First-principles data

| Crystal | Case | Method | Harmonic average of the effective mass of holes over crystal directions [m₀] |
|---|---|---|---|
| cassiterite (stannic oxide) | +1.5% (110) biaxial strain | WC | 1.331 |